Calculated properties

| Crystal | Space group | Case | Method | Result | measured |
|---|---|---|---|---|---|
| SrTaNb$_2$C$_6$ | No. 8 | (010)-plane biaxial strain: -3.6% | PBE | mean atomic volume 12.3 Å3/atom | - |
| beta-stannous selenide | - | - | LDA | heat of formation -0.43 eV atom⁻¹ | formation enthalpy -94.5 kJ/mol, or -0.49 eV/atom (β, 298 K) |